Within rev-vdW-DF2, the reaction AlH3(N(CH3)3)* → AlH2(N(CH3)3)* + H* on Al/Rh-terminated RhAl(110) precovered with 5.9 Cl per nm² (1.01 nm² cell) (remark: the layer rearranges into a higher form than its reference, and a lower one may exist) is found to have an Al-H separation at the saddle point for the dissociating bond of 2.54 Å, an abs(ν_imag) at the TS, rigid slab of 446 cm⁻¹, a Bader charge on the adsorbate in the transition state (net) of 0.78 e and a ZPVE correction to the forward barrier height of -0.06 eV.
the reaction AlH(CH3)2* → Al(CH3)2* + H* on Al/Sc-terminated Al3Sc(111) precovered with 2.5 Me-amd per nm² (2.03 nm² cell, Me-amd: N,N'-dimethylacetamidinate) was studied in rev-vdW-DF2, where its Al-H separation at the saddle point for the dissociating bond equals 2.11 Å, its abs(ν_imag) at the TS, rigid slab equals 398 cm⁻¹, its Bader charge on the adsorbate in the transition state (net) equals -0.89 e and its ZPVE correction to the forward barrier height equals -0.05 eV.
the reaction AlH(CH3)2* → Al(CH3)2* + H* on Al/Ni-terminated NiAl(110) precovered with 3.7 (Cp) per nm² (1.64 nm² cell) was studied in rev-vdW-DF2 (remark: the layer rearranges into a higher form than its reference, and a lower one may exist), where its Al-H separation at the saddle point for the dissociating bond equals 2.73 Å, its abs(ν_imag) at the TS, rigid slab equals 328 cm⁻¹, its Bader charge on the adsorbate in the transition state (net) equals 0.11 e and its ZPVE correction to the forward barrier height equals -0.07 eV.